{"compound": "GaP", "system": "phosphorus-site silicon (SiP), charge 0, spin 1/2, about Cs symmetry, nucleus: P with 4 Ga at 2.34 to 2.37 Å, 3.91 Å from the atom with the most spin", "method": "r²SCAN on HSE06 geometries", "remark": "probably depends on the cell's size; sensitive to the k-mesh; the isotropic part lacks core polarization", "isotropic ³¹P hyperfine coupling constant [MHz]": 12.3, "³¹P dipolar HFC A_dip (A∥ = A_iso + 2A_dip) [MHz]": 10.4}